Calculated properties

Within DFT (r2SCAN), Sn2Zn2SbP3 [C2] is found to have an average distance from P to its 4 nearest neighbors of 2.471 Å and an average distance from Sb to its 4 nearest neighbors of 2.689 Å.